With rev-vdW-DF2, we obtain for the reaction Ru(acac)2(CO)2* → Ru(acac)2(CO)* + CO* on Ru(0001) precovered with 4.4 C2H5 per nm² (1.59 nm² cell, acac: acetylacetonate) (remark: the layer rearranges into a higher form than its reference, and a lower one may exist; the search may have missed a lower arrangement of the layer) a ruthenium-carbon distance in the activated complex (bond being broken) of 2.88 Å, a transition-state imaginary-mode wavenumber with immobile slab atoms, sign dropped of 108 cm^-1, a net QTAIM charge on the adsorbate in the transition state of -1.40 e and a zero-point energy correction to the forward activation energy of 0.00 eV.